With DFT (LDA), we obtain for polar Pca2₁ HfO<sub>2</sub> with cation-site Sc and anion-site F fractions of 12.5% and 6.25% respectively (stress-free, single Hf<sub>28</sub>Sc<sub>4</sub>O<sub>60</sub>F<sub>4</sub> special quasirandom structure, collective polarization reversal through the nonpolar tetragonal intermediate) (remark: the same calculation in r2SCAN+rVV10 missed its lab check; the tetragonal structure is distorted; real films switch at far lower fields) an intrinsic coercive field from the path's steepest slope (forward) of 21.6 MV/cm and an intrinsic coercive field from the path's steepest slope (backward) of 19.3 MV/cm.

Calculations on polar orthorhombic (Pca21) HfO<sub>2</sub> with Lu on 6.25% of the cation sites and compensating vacancies on 1.56% of the O sites (stress-free boundary conditions, one quasirandom Hf<sub>30</sub>Lu<sub>2</sub>O<sub>63</sub> simulation cell, whole-cell polarization switching that swaps polar and spacer layers) with r2SCAN+rVV10 (remark: this method missed its lab check; another path to the same state is lower; real films switch at far lower fields) yield an intrinsic coercive field from the path's steepest slope (forward) of 17.9 MV/cm and an intrinsic coercive field from the path's steepest slope (backward) of 15.8 MV/cm.